{"compound": "RuAuGe2", "space_group": "No. 31", "method": "PET-OMat-S (machine-learned potential)", "K_0 [GPa]": 126}
{"compound": "Cr2Tl", "space_group": "No. 139", "method": "PBE", "volume [Å3/atom]": 15.3}